First-principles data

Crystal & Space group & Theory & Remark & Result \\
\hline
WMoSe4 & P-6m2 & r²SCAN+rVV10 and r²SCAN & signs depend on the cell's orientation & piezoelectric coefficient d22 0.6 pC/N \\
Nb₃SBr₇ & P3m1, trigonal & r²SCAN+rVV10 and r²SCAN & signs depend on the cell's orientation & piezoelectric coefficient d15 4.6 pC/N; piezoelectric coefficient d22 1.7 pC/N; piezoelectric coefficient d31 -0.7 pC/N; piezoelectric coefficient d33 6.3 pC/N \\
SrAg₂TeSe & P3m1, trigonal & r²SCAN+rVV10 and r²SCAN & signs depend on the cell's orientation & piezoelectric coefficient d15 9.9 pC/N; piezoelectric coefficient d22 -3.9 pC/N; piezoelectric coefficient d31 0.5 pC/N; piezoelectric coefficient d33 0.7 pC/N \\
ScGaO3 & P63cm & DFT (r2SCAN) & signs depend on the cell's orientation & piezoelectric coefficient d15 0.7 pC/N; piezoelectric coefficient d31 0.8 pC/N; piezoelectric coefficient d33 -2.5 pC/N \\
betaII-Li₂MnSiO₄ & - & r²SCAN+U and HSE06 & signs depend on the cell's orientation & piezoelectric coefficient d15 -5.5 pC/N; piezoelectric coefficient d24 -8.7 pC/N; piezoelectric coefficient d31 -4.6 pC/N; piezoelectric coefficient d32 -3.5 pC/N; piezoelectric coefficient d33 9.3 pC/N \\
KLaSi(CN₂)₄ & P2₁2₁2, orthorhombic & DFT (r2SCAN) & signs depend on the cell's orientation & piezoelectric coefficient d14 0.1 pC/N; piezoelectric coefficient d25 1.3 pC/N; piezoelectric coefficient d36 -3.6 pC/N \\
Zn₃ScGaO₆ & R3m, rhombohedral & DFT (r2SCAN) & signs depend on the cell's orientation & piezoelectric coefficient d15 -2.6 pC/N; piezoelectric coefficient d22 0.8 pC/N; piezoelectric coefficient d31 -0.9 pC/N; piezoelectric coefficient d33 2.1 pC/N \\
NiIn2SnO6 & R3 & r²SCAN+U and HSE06 & signs depend on the cell's orientation & piezoelectric coefficient d11 0.0 pC/N; piezoelectric coefficient d14 1.8 pC/N; piezoelectric coefficient d15 0.6 pC/N; piezoelectric coefficient d22 0.8 pC/N; piezoelectric coefficient d31 0.7 pC/N; piezoelectric coefficient d33 -4.4 pC/N \\
Zr₂Ni₂GaSb & I-42d, tetragonal & DFT (r2SCAN) & signs depend on the cell's orientation & piezoelectric coefficient d14 -3.0 pC/N; piezoelectric coefficient d36 -2.6 pC/N \\
NaNbO₃ & R3c, rhombohedral & DFT (r2SCAN) & signs depend on the cell's orientation & piezoelectric coefficient d15 149 pC/N; piezoelectric coefficient d22 42.7 pC/N; piezoelectric coefficient d31 -0.9 pC/N; piezoelectric coefficient d33 15.7 pC/N \\
C₃H₃MnNaO₆ & P2₁3, cubic & r²SCAN+U+rVV10 and HSE06 & signs depend on the cell's orientation & piezoelectric coefficient d14 10.8 pC/N \\
ZnFeTi(PO4)3 & R3c & r²SCAN+U and HSE06 & signs depend on the cell's orientation & piezoelectric coefficient d15 -0.3 pC/N; piezoelectric coefficient d22 0.0 pC/N; piezoelectric coefficient d31 0.3 pC/N; piezoelectric coefficient d33 -1.3 pC/N \\